Q: What does DFT-r2SCAN give for Au2ZnGa (#15)?
A: The principal component of the electric field gradient at the zinc site is 4.06 ×10²¹ V/m², the η of the EFG at Zn is 0.24, the Zn quadrupolar coupling constant CQ (absolute value) is 12.0 MHz, the Zn NQR frequency ν_NQR (highest line) is 3.55 MHz, the principal component of the electric field gradient at the gallium site is 5.02 ×10²¹ V/m² and the η of the EFG at Ga is 0.11.